Simulation summary

At the HSE06 on r2SCAN geometries level, the P-4m2 phase of Si3Ge with oxygen substituted for 6.25% of its germanium atoms (7.5×10²⁰ dopants per cm³) (ordered alloy, periodic array of neutral dopants, at the undoped r2SCAN lattice, site symmetry mm2, no spin-orbit coupling) (remark: not checked against measurements) shows a doping-induced shift of the lowest sublevel of the split valence band edge of -0.178 eV, a Bloch spectral weight of the lowest level of the split VBM of 76 %, a valence band edge shift due to doping (second split component from the bottom) of 0.929 eV and a VBM spectral weight (second split component from the bottom) of 15 %.
At the LAK on r2SCAN+rVV10 geometries level, 2H-phase MoSe2 (P63/mmc) with 2.08% C-for-Se substitution (dopant concentration 6.7×10²⁰ cm⁻³) (bulk layered crystal, periodic array of neutral dopants, at the undoped r2SCAN+rVV10 lattice, no spin-orbit coupling) (remark: not checked against measurements) shows a doping-induced shift of the lowest sublevel of the split valence band edge of -0.136 eV, a Bloch spectral weight of the lowest level of the split VBM of 80 %, a valence band edge shift due to doping (second split component from the bottom) of 0.637 eV and a VBM spectral weight (second split component from the bottom) of 14 %.
At the r²SCAN level, α-Ga2O3 (R-3c) doped with In on 3.12% of the Ga sites (1.3×10²¹ cm⁻³) (periodic array of neutral dopants, at the undoped r2SCAN lattice, no spin-orbit coupling) (remark: not checked against measurements) shows a doping-induced shift of the lowest sublevel of the split valence band edge of -0.067 eV, a Bloch spectral weight of the lowest level of the split VBM of 16 %, a valence band edge shift due to doping (second split component from the bottom) of 0.021 eV and a VBM spectral weight (second split component from the bottom) of 77 %.
According to TASK on r2SCAN geometries, AlSb (F-43m) with Cd on 6.25% of the Al sites (1.1×10²¹ cm⁻³) (periodic array of neutral dopants, at the undoped r2SCAN+rVV10 lattice, no spin-orbit coupling) (remark: not checked against measurements) has a doping-induced shift of the lowest sublevel of the split valence band edge of -0.695 eV, a Bloch spectral weight of the lowest level of the split VBM of 9 %, a valence band edge shift due to doping (second split component from the bottom) of 0.184 eV and a VBM spectral weight (second split component from the bottom) of 89 %.
According to r²SCAN, bulk BAs (F-43m) in which O substitutes for 6.25% of the As (N_O = 2.3×10²¹ cm⁻³) (periodic array of neutral dopants, at the undoped r2SCAN lattice, site symmetry mm2, no spin-orbit coupling) (remark: not checked against measurements; the valence band edge is ill-defined) has a shift due to doping of the lowest-energy majority-spin level arising from the splitting of the valence band maximum (VBM) of -0.406 eV, a majority-spin spectral weight of the lowest VBM sublevel of 27 %, a shift due to doping of the second-lowest majority-spin level arising from the splitting of the valence band maximum (VBM) of -0.355 eV, a VBM spectral weight in the second lowest of its split levels (majority spin) of 14 %, a doping-induced shift of the third-lowest split valence-band-edge level (majority spin) of 0.158 eV and a spectral weight of the third-lowest VBM-derived level (majority spin) of 24 %.
According to LAK on r2SCAN geometries, the P-4m2 phase of Si3Ge with indium substituted for 0.521% of its silicon atoms (1.9×10²⁰ dopants per cm³) (ordered alloy, periodic array of neutral dopants, site beside 2 Si and 2 Ge, at the undoped r2SCAN lattice, site symmetry mm2, no spin-orbit coupling) (remark: not checked against measurements; another form is close in energy, and other methods may prefer it) has a doping-induced shift of the lowest sublevel of the split valence band edge of -0.179 eV, a Bloch spectral weight of the lowest level of the split VBM of 21 %, a valence band edge shift due to doping (second split component from the bottom) of 0.087 eV and a VBM spectral weight (second split component from the bottom) of 77 %.
According to HSE06 on r2SCAN geometries, Si3Ge (P-4m2) with V on 2.08% of the Si sites (7.5×10²⁰ cm⁻³) (ordered alloy, periodic array of neutral dopants, site beside 2 Si and 2 Ge, at the undoped r2SCAN lattice, site symmetry mm2, no spin-orbit coupling) (remark: not checked against measurements; another form is close in energy, and other methods may prefer it) has a shift due to doping of the lowest-energy majority-spin level arising from the splitting of the valence band maximum (VBM) of -0.246 eV, a majority-spin spectral weight of the lowest VBM sublevel of 79 %, a shift due to doping of the second-lowest majority-spin level arising from the splitting of the valence band maximum (VBM) of 1.283 eV, a VBM spectral weight in the second lowest of its split levels (majority spin) of 8 %, a doping-induced shift of the third-lowest split valence-band-edge level (majority spin) of 1.443 eV and a spectral weight of the third-lowest VBM-derived level (majority spin) of 8 %.
At the LAK on r2SCAN geometries level, bulk InP (F-43m) in which Sb substitutes for 6.25% of the P (N_Sb = 1.2×10²¹ cm⁻³) (periodic array of neutral dopants, at the undoped r2SCAN+rVV10 lattice, no spin-orbit coupling) (remark: not checked against measurements) shows a doping-induced shift of the lowest sublevel of the split valence band edge of -0.705 eV, a Bloch spectral weight of the lowest level of the split VBM of 8 %, a valence band edge shift due to doping (second split component from the bottom) of 0.139 eV and a VBM spectral weight (second split component from the bottom) of 91 %.
According to TASK on r2SCAN geometries, Zn2SnO4 (P4122) with Ti on 6.25% of the Zn sites (1.5×10²¹ cm⁻³) (periodic array of neutral dopants, site beside 6 O, at the undoped r2SCAN lattice, site symmetry 2, no spin-orbit coupling) (remark: not checked against measurements) has a shift due to doping of the lowest-energy majority-spin level arising from the splitting of the valence band maximum (VBM) of -0.422 eV, a majority-spin spectral weight of the lowest VBM sublevel of 11 %, a shift due to doping of the second-lowest majority-spin level arising from the splitting of the valence band maximum (VBM) of -0.085 eV, a VBM spectral weight in the second lowest of its split levels (majority spin) of 43 %, a doping-induced shift of the third-lowest split valence-band-edge level (majority spin) of 0.005 eV and a spectral weight of the third-lowest VBM-derived level (majority spin) of 31 %.
At the TASK on r2SCAN geometries level, MgZnO2 (Pmc21) with Ga replacing 12.5% of the Zn atoms, i.e. 2.6×10²¹ Ga atoms per cm³ (ordered alloy, periodic array of neutral dopants, at the undoped r2SCAN lattice, no spin-orbit coupling) (remark: not checked against measurements) shows a doping-induced shift of the lowest sublevel of the split valence band edge of -0.499 eV, a Bloch spectral weight of the lowest level of the split VBM of 8 %, a valence band edge shift due to doping (second split component from the bottom) of -0.068 eV and a VBM spectral weight (second split component from the bottom) of 79 %.
According to LAK on r2SCAN geometries, bulk BAs (F-43m) in which Mg substitutes for 6.25% of the B (N_Mg = 2.3×10²¹ cm⁻³) (periodic array of neutral dopants, at the undoped r2SCAN lattice, no spin-orbit coupling) (remark: not checked against measurements) has a doping-induced shift of the lowest sublevel of the split valence band edge of -1.185 eV, a Bloch spectral weight of the lowest level of the split VBM of 19 %, a valence band edge shift due to doping (second split component from the bottom) of 0.434 eV and a VBM spectral weight (second split component from the bottom) of 76 %.
According to HSE06 on r2SCAN geometries, GaAlAs2 (P-4m2) with Si on 6.25% of the As sites (1.4×10²¹ cm⁻³) (ordered alloy, periodic array of neutral dopants, at the undoped r2SCAN lattice, no spin-orbit coupling) (remark: not checked against measurements) has a doping-induced shift of the lowest sublevel of the split valence band edge of 0.183 eV, a Bloch spectral weight of the lowest level of the split VBM of 47 %, a valence band edge shift due to doping (second split component from the bottom) of 0.243 eV and a VBM spectral weight (second split component from the bottom) of 46 %.